Calculated properties

Q: What does r2SCAN meta-GGA give for Nb2Ru4CuAl3 [Amm2] (+1.6% biaxial strain in the (010) plane, other dimensions held)?
A: The DOS near E_F (about ±0.2 eV) is 0.482 states/eV per atom, the E_strained − E_unstrained is 10.07 meV/atom and the average in-plane stress (tensile positive) is 6.881 GPa.

Task: estimate the rSCAN result for an isolated sheet of BiSbSeTe2 (+1% biaxial strain in its plane) (remark: doubtful).
Answer: valence band maximum below the vacuum level 5.59 eV

Task: estimate the DFT (PBE) result for In5PSb4 [R3m] (-2.25% uniaxial strain along [0001], other dimensions held).
Answer: average nearest-neighbor distance 2.761 angstrom, minimum distance from P to its nearest neighbors 2.564 angstrom and longest center-to-vertex distance in the P coordination polyhedron 2.730 angstrom

Task: estimate the DFT-LDA result for silver monobromide (AgBr) [F-43m].
Answer: hole effective mass m_h* harmonically averaged over directions 0.491 m0
As measured, AgBr (Fm-3m) has a hole mass of 1.71 m_e (single crystal, polaron mass; one of two values from band anisotropy, cyclotron resonance).

Q: What does DFT (PBE) give for ScZnAlO4 [R3m] (-1% biaxial strain in the (0001) plane)?
A: The E_strained − E_unstrained is 2.072 meV/atom and the average in-plane stress (tensile positive) is -3.041 GPa.

Q: What does PBE+D3(BJ) give for TaMoS2Se2 [P3m1]?
A: The a-axis length is 3.290 angstrom, the cell length c is 12.35 angstrom, the calculated density is 7.159 g cm⁻³, the average nearest-neighbor distance is 2.476 angstrom, the minimum distance from S to its nearest neighbors is 2.420 angstrom and the longest center-to-vertex distance in the S coordination polyhedron is 2.448 angstrom.

Q: What does PET-OMat-S (machine-learned potential) give for ScNbPb4 [I422] (remark: without LO-TO splitting)?
A: The top zone-centre optical mode is 226 cm-1.

Task: estimate the DFT-LDA result for scandium orthotantalate (ScTaO4) [Pc].
Answer: a-axis length 4.953 angstrom, b 5.031 angstrom, cell length c 5.079 angstrom, calculated density 7.707 g cm⁻³, average nearest-neighbor distance 1.982 angstrom and cell angle beta (conventional cell) 99.29 deg

Task: estimate the PBE+D3(BJ) result for WMo3Se3S3Te2 [Pm].
Answer: electron band mass 0.49 m0

Q: What does HSE06@PBE give for Mg2CdZnO4 [P3m1]?
A: The theoretical E_gap is 2.42 eV.

Q: What does DFT (PBE) give for Ni2AlAs [Pmc2_1] (+1% biaxial strain in the (100) plane)?
A: The theoretical E_gap is 0.00 eV.

Q: What does r2SCAN meta-GGA give for NbTi3O8 [P2/m] (+2% biaxial strain in the (010) plane)?
A: The longest center-to-vertex distance in the O coordination polyhedron is 2.050 angstrom and the perpendicular strain ε_⊥ along the (010) normal is -1.319 %.